First-principles data

Q: What does HSE06 + spin-orbit coupling give for p-type conduction in monoclinic YNbO4 (space group P2/c, #13)?
A: The peak τ-scaled power factor σS²/τ at 300 K is 6.0 ×10¹⁰ W/(m K² s), the peak τ-scaled power factor σS²/τ at 600 K is 22 ×10¹⁰ W/(m K² s) and the peak τ-scaled power factor σS²/τ at 900 K is 37 ×10¹⁰ W/(m K² s).

Q: What does HSE06 give for electron transport in corundum-type Tm2S3?
A: The peak τ-scaled power factor σS²/τ at 300 K is 36 ×10¹⁰ W/(m K² s), the peak τ-scaled power factor σS²/τ at 600 K is 61 ×10¹⁰ W/(m K² s) and the peak τ-scaled power factor σS²/τ at 900 K is 76 ×10¹⁰ W/(m K² s).